DFT results

Formula; Symmetry; Case; Theory; Result
Ti2CrIr2NiAl2; P-4m2; -; GGA-PBEsol; "density of states within about 0.2 eV of the Fermi level 0.544 states/eV per atom; spin polarisation near the Fermi level -32.54 %; largest spin moment on one atom 1.405 μB; magnetocrystalline anisotropy (positive for an easy axis) -0.051 meV/atom; magnetocrystalline anisotropy per volume (positive for an easy axis) -0.612 MJ/m³; orbital moment of the most magnetic element 0.034 μB"
Na2Se5; C2/m; +1.5% shear deformation between [001] and [010]; HSE06; "onset of strong absorption (10 per μm) 2.008 eV; reflectance at 589 nm 34.95 %; refractive index at 589 nm 3.795; extinction coefficient at 589 nm 0.585; refractive index at 193 nm 1.464; extinction coefficient at 193 nm 1.485"